Computed values

When Hf2 O6 Th1 (C2/m) is calculated with PBEsol, the shear modulus (VRH average) is 61.38 GPa, the E_Hill is 161.3 GPa, the Voigt-Reuss-Hill Poisson ratio ν_VRH is 0.314, the polycrystalline P-wave velocity is 5.062 km s⁻¹ and the vt (polycrystal) is 2.637 km s⁻¹.

We ran PBEsol on Al1 As3 Ga1 In1 (P3m1) and found that its shear modulus (VRH average) is 35.08 GPa, its E_Hill is 89.12 GPa, its elastic tensor component C11 is 116.3 GPa, its elastic tensor component C12 is 40.22 GPa and its elastic tensor component C13 is 34.74 GPa.

We ran PET-OMat-S (machine-learned potential) on Cu5 Eu1 K1 Pd5 (Cmm2) and found that its shear modulus (VRH average) is 42.40 GPa, its E_Hill is 110.3 GPa, its Voigt-Reuss-Hill Poisson ratio ν_VRH is 0.301, its polycrystalline P-wave velocity is 4.246 km s⁻¹, its vt (polycrystal) is 2.266 km s⁻¹ and its θD from elastic constants is 290.6 K.

We ran PET-MAD-S 1.6 (machine-learned potential) on N2 Nb1 Ta1 (Pmm2) and found that its shear modulus (VRH average) is 211.1 GPa, its E_Hill is 500.4 GPa, its Voigt-Reuss-Hill Poisson ratio ν_VRH is 0.185, its polycrystalline P-wave velocity is 6.875 km s⁻¹, its vt (polycrystal) is 4.274 km s⁻¹ and its θD from elastic constants is 633.7 K.